{"compound": "wurtz-stannite Ag₂ZnSiS₄", "method": "hybrid DFT (HSE06)", "calculated bandgap energy [eV]": 2.56, "observed": "Ag2ZnSiS4 (monoclinic, Pc): band gap = 3.28 eV (direct)"}
{"compound": "langasite-type Ca₃Al₃Si₂NbO₁₄", "system": "aluminum-site mercury (HgAl), 1 in 6", "method": "hybrid DFT (HSE06)", "substitutional energy [eV]": 9.78}
{"compound": "Mg₄La₃Ag₄", "space_group": "Immm", "method": "DFT (r2SCAN)", "calculated bandgap energy [eV]": 0.00}
{"compound": "YScAu₂Ga₂", "space_group": "P3̄m1", "method": "DFT (r2SCAN)", "DOS near EF (about ±0.2 eV) [states/eV per atom]": 0.344}
{"compound": "V₃Au₂ (110)", "space_group": "I4/mmm", "system": "4.3 Å film", "method": "r²SCAN+SOC", "work function φ [eV]": 4.56}
{"compound": "Fe₅WSi₄", "system": "film, in (110) orientation,, about 8 Å thick (on the ordered crystal's own axes)", "method": "DFT (r2SCAN)", "calculated bandgap energy [eV]": 0.00}
{"compound": "ordered Hf₀.₈Zr₀.₂S₂", "space_group": "C2/m", "system": "two-dimensional (2D) nanosheet, 1 layer", "method": "HSE06+D3", "IP [eV]": 7.01}
{"compound": "Co2Ni", "space_group": "I4/mmm", "system": "(100) surface, 3.7 Å film", "method": "DFT (PBEsol)", "DOS near EF (about ±0.2 eV) [states/eV per atom]": 1.333, "spin polarization around the Fermi energy [%]": -76.69, "maximum local spin moment [Bohr magnetons]": 1.868}